Crystal & System & Theory & Remark & Result \\
\hline
GaP & Ga vacancy, charge -1, spin 1, about C3v symmetry, nucleus: Ga with 4 P at 2.36 to 2.37 Å, 4.58 Å from the atom with the most spin, mean of 6 alike & r2SCAN on HSE06 geometries & the isotropic part lacks core polarization; in a test radical the isotropic part was over 25% off the all-electron value & ⁶⁹Ga isotropic hyperfine coupling -4.83 MHz; axial hyperfine coupling constant b of ⁶⁹Ga (with A∥ = a + 2b) -0.18 MHz \\
B-Ta₂O₅ & P on the Ta site & DD-RSH-CAM & this charge state isn't settled & shortest P–O bond length, q = +2 1.50 Å; off-center displacement of P (charge state +2) 0.68 Å; shortest P–O bond length, q = +1 1.49 Å; off-center displacement of P (charge state +1) 1.67 Å; shortest P–O bond length, q = 0 1.48 Å; off-center displacement of P (charge state 0) 1.64 Å \\